DFT results

When the reaction C6H11O* + H2O → C6H12O + OH* at a full inhibitor layer of 3-hexyne (bound by hexyne + H* → C6H11*; 2.5 per nm²) on amorphous HfO2 surface with an OH density of 6.7 nm⁻² (1.19 nm² surface unit cell) is calculated with r2SCAN+rVV10 (remark: one patch of a glass that a learned potential made), the Bader charge of the reacting Hf atom at the transition state is 2.74 e and the Bader charge of the reacting H atom at the transition state is 0.63 e.